First-principles data

indium gallium nitride InGaN2 in Pmn2_1, #31 | r2SCAN+SOC | volume 13.3 Å³/atom
scandium indium gallium nitride Sc3In3GaN7 in R3m, #160 | PBEsol | elastic constant C13 98.74 GPa | elastic constant C33 394.4 GPa | elastic constant C44 110.5 GPa | Poisson's ratio (Hill average) 0.250 | longitudinal speed of sound in a polycrystal 7.324 km/s | transverse speed of sound in a polycrystal 4.231 km/s
Be4OSe3 in P-43m, #215, -1% axial strain in the [110] direction | LDA | energy relative to the unstrained cell 0.768 meV/atom | uniaxial stress, positive in tension -1.843 GPa
Br2FrKNaORb in Imm2, #44 | PET-MAD-S 1.6+D3(BJ) (machine-learned potential) | bulk modulus 16 GPa
intermetallic YCu3Al2 in P6/mmm, #191 | HSE06 | energy of formation -0.38 eV/atom
intermetallic HfTiZnGa in I-4m2, #119 | rev-vdW-DF2 | energy of formation -0.37 eV/atom
Sc3Cu2Zn in P4/mmm, -0.5% uniaxial strain along [110] | MACE-MPA-0 (machine-learned potential) (remark: without LO-TO splitting) | top optical phonon 166 cm-1
hafnium gold zinc nitride Hf4AuZnN2 in P-6m2, #187 | PET-MAD-S 1.6 (machine-learned potential) | elastic constant C44 75.35 GPa | Poisson's ratio (Hill average) 0.268 | longitudinal speed of sound in a polycrystal 4.381 km/s | transverse speed of sound in a polycrystal 2.466 km/s | elastic Debye temperature 326.9 K
AsBaIrO6 in P312, #149 | MACE-MPA-0+D3(BJ) (machine-learned potential) | volume 14.7 Å³/atom
Be4S3Se in I4mm, #107 | r2SCAN+D3(BJ) | mean electron mass 0.51 m_e
CNRuTi in Amm2, #38 | HISS | density of states within about 0.2 eV of the Fermi level 0.140 states/eV per atom
L12 FePt3 in Pm-3m, +0.8% biaxial strain in the (001) plane | PBEsol (remark: not the ground state) | lowest optical phonon at the zone centre (negative if imaginary) 104.3 cm⁻¹
Si5C in I-4m2, +0.75% biaxial strain in the (001) plane | PBEsol | volume 16.5 Å³/atom
calcium zinc oxide CaZn7O8 in P3m1, #156 | vdW-DF3-opt2 | volume 12.6 Å³/atom
S2Se4V2W in Cm, #8 | MS0 | computed band gap 0.00 eV
calcium ruthenium zinc boride CaRu2Zn2B in P4/mmm, #123 | AM05 | volume 15.5 Å³/atom
BaCu2GeS3Se in P1 | PBEsol | lowest optical phonon at the zone centre (negative if imaginary) 36.58 cm⁻¹
beryllium silver gallium selenide Be2AgGaSe4 in I-42m, #121 | r²SCAN | volume 20.8 Å³/atom
Cl3I3In2KY in P1, #1 | r2SCANh | volume 38.5 Å³/atom
Cd2H2O3 in P-3m1, #164 | BEEF-vdW | energy of formation -1.03 eV/atom
half-Heusler MgPtSb in F-43m, #216 | vdW-DF3-opt1 | density of states within about 0.4 eV of the Fermi level 0.425 states/eV per atom
Al2InNP2 in I-4m2, #119, -1.5% axial strain in the [001] direction | MACE-MPA-0 (machine-learned potential) | volume 18.0 Å³/atom
CdPbSSe in P3m1, #156 | PBEsol | elastic constant C13 36.52 GPa | elastic constant C33 75.04 GPa | elastic constant C44 14.17 GPa | Poisson's ratio (Hill average) 0.350 | longitudinal speed of sound in a polycrystal 3.299 km/s | transverse speed of sound in a polycrystal 1.584 km/s
intermetallic NiAgIn4 in P4/mmm, #123 | LDA | density of states within about 0.2 eV of the Fermi level 0.365 states/eV per atom